Simulation summary

compound; symmetry; system; method; remark; result
the reaction CH3N(CH)CH3* → CH3N(CH)CH2* + H* on Ir(111); -; -; rev-vdW-DF2; not checked against measurements; reaction energy (each species adsorbed separately) -0.13 eV
gas-phase dissociative electron attachment e⁻ + BMe(OH) → B(OH) + CH3⁻; -; -; ωB97M-V//ωB97X-D3(BJ); not checked against measurements; thermochemical threshold energy at 0 K 2.22 eV
zinc-blende Si₀.₅Ge₀.₅; F4̄3m, No. 216; N(Si), an ordered alloy, in its lowest form at each charge; HSE06 hybrid DFT; "the same atoms are lower as another defect; not checked against measurements"; "transition level above the valence band top at a hydrostatic volume change of -1.5% (0/-1) 0.835 eV; transition level above the valence band top at a hydrostatic volume change of +1.5% (0/-1) 0.784 eV; transition level above the valence band top at -2% biaxial strain in the (001) plane in the most favourable orientation (0/-1) 0.738 eV; transition level above the valence band top at +2% biaxial strain in the (001) plane in the most favourable orientation (0/-1) 0.579 eV; transition level above the valence band top at -1% strain under uniaxial stress along [110] in the most favourable orientation (0/-1) 0.683 eV; transition level above the valence band top at +1% strain under uniaxial stress along [110] in the most favourable orientation (0/-1) 0.687 eV"
amorphous HfO2 with 6.7 OH per nm²; -; "reaction [C4H9S]* + Hf(NEtMe)4 → NEtMe* + [C4H9S]Hf(NEtMe)3 (Hf(NEtMe)4 = tetrakis(ethylmethylamido)hafnium) at a full inhibitor layer of butanethiol (bound by BuSH + OH* → C4H9S* + H2O; 3.3 per nm²), less one molecule per cell,, 1.19 nm² cell"; HSE06-D3(BJ)//r2SCAN+rVV10; "not checked against measurements; one patch of a glass that a learned potential made"; reaction energy (from the separated reactants to the adsorbed products) 0.30 eV
gas-phase ion-pair formation e⁻ + AlMe2Cl → AlMe2⁺ + Cl⁻ + e⁻; -; -; PBE0-D3(BJ)//ωB97X-D3(BJ); not checked against measurements; thermochemical threshold energy at 0 K 7.83 eV
W (110), bare; -; "reaction [C2H3O2]* + Mo(NMe2)4 → NMe2* + [C2H3O2]Mo(NMe2)3* (Mo(NMe2)4 = tetrakis(dimethylamido)molybdenum) at a full inhibitor layer of acetic acid (bound by AcOH → C2H3O2* + ½ H2; 7.4 per nm²), less one molecule per cell,, 1.48 nm² cell, gas at 10 Pa"; transition-state theory on rev-vdW-DF2//r2SCAN+rVV10; "not checked against measurements; a structure isn't fully relaxed; from a constrained structure, not a true saddle; the final products' energy is unknown; with estimated vibrations"; "log10 of the net rate per site in s⁻¹, ignoring competing reactions (150 °C) -80.9; log10 of the net rate per site in s⁻¹, ignoring competing reactions (250 °C) -66.6; log10 of the net rate per site in s⁻¹, ignoring competing reactions (350 °C) -56.9"
zinc-blende GaSb; F-43m; C on Sb's site, charge -1; DFT (PBEsol); the host's gap nearly or wholly closes in this functional; stretching force constant between C and Ga (the 4 nearest Ga) 5.8 eV/Å²
α-quartz silicon dioxide; -; Mg(Si)-Sn(Si), net spin 0 μB at charge 0 and 1 μB at charge -1; HISS; "it has rearranged away from the named sites; a lower electronic state was found; one vibration describes it poorly; such values missed their lab check"; "Huang Rhys factor (charge 0, from the geometry of charge -1) 100; effective phonon energy (charge 0, along the 0/-1 configuration coordinate) 43 meV; Huang Rhys factor (charge -1, from the geometry of charge 0) 210; effective phonon energy (charge -1, along the 0/-1 configuration coordinate) 18 meV"